Simulation summary

DFT-PBEsol predicts that BiHf2As in R-3m has a density of states within about 0.2 eV of the Fermi energy of 0.418 states/eV per atom and an average v_F of 4.084 10⁵ m/s.
DFT (LDA) gives Pd6Mg2B in Fm-3m a density of states within about 0.2 eV of the Fermi energy of 0.323 states/eV per atom.
DFT-HSE06 gives Ni2ZrSi2 in I4/mmm (+4.5% shear deformation between [100] and [001]) a density of states within about 0.2 eV of the Fermi energy of 0.374 states/eV per atom.
DFT-PBEsol predicts that CrN (chromium nitride) in P-6m2 has a density of states within about 0.2 eV of the Fermi energy of 0.664 states/eV per atom, an average v_F of 3.476 10⁵ m/s and a total-energy difference E − E_P63/mmc of 3.14 meV atom⁻¹.
DFT-r2SCAN predicts that CoRuV6 in Pm-3 (uniaxial [001] strain of +0.5%) has a density of states within about 0.2 eV of the Fermi energy of 0.773 states/eV per atom, a total energy per atom referenced to zero strain of 0.333 meV atom⁻¹ and a uniaxial stress (tension positive) of 1.783 GPa.
r2SCAN+rVV10 predicts that KMnOSe in P4/nmm (remark: not the ground state) has a density of states within about 0.2 eV of the Fermi energy of 0.471 states/eV per atom, a spin polarization near E_F of 98.44 % and a maximum site-projected spin moment of 4.108 μ_B.
DFT-PBEsol gives Co3Rh in P-6m2 (uniaxial [0001] strain of +1%) a density of states within about 0.2 eV of the Fermi energy of 1.107 states/eV per atom, an average v_F of 2.962 10⁵ m/s, a spin polarization near E_F of -26.16 %, a maximum site-projected spin moment of 1.736 μ_B, a total energy per atom referenced to zero strain of 1.244 meV atom⁻¹ and a uniaxial stress (tension positive) of 3.706 GPa.
DFT (LDA) gives SnTe (tin telluride) in I41md a density of states within about 0.2 eV of the Fermi energy of 0.524 states/eV per atom and an average v_F of 4.137 10⁵ m/s.
DFT-PBEsol gives AlTi5 in Cmmm ((001) plane strained biaxially by +0.8%) (remark: doubtful: the average over energy may be far from the value at the Fermi level itself, and can even change the other way) a density of states within about 0.2 eV of the Fermi energy of 1.265 states/eV per atom.
DFT (LDA) gives SnSrS3 in Pm-3m (under 12 GPa) a density of states within about 0.2 eV of the Fermi energy of 0.316 states/eV per atom, a G_H of 43.90 GPa, a Hill-averaged Young's modulus of 117.5 GPa, an elastic modulus C11 of 241.7 GPa, an elastic modulus C12 of 60.66 GPa and an elastic modulus C44 of 25.79 GPa.
DFT-PBEsol gives AlPtCoTi in F-43m (uniaxial [001] strain of +2.4%) a density of states within about 0.2 eV of the Fermi energy of 0.757 states/eV per atom, an average v_F of 2.463 10⁵ m/s, a spin polarization near E_F of -0.12 %, a maximum site-projected spin moment of 1.118 μ_B, a magnetocrystalline anisotropy energy (positive for an easy axis) of -0.053 meV atom⁻¹ and a MAE per unit volume (positive for easy-axis anisotropy) of -0.625 MJ/m³.
optB88-vdW predicts that Al5PtCo4 in P4/mmm ((001) plane strained biaxially by -1.6%) has a density of states within about 0.2 eV of the Fermi energy of 0.305 states/eV per atom.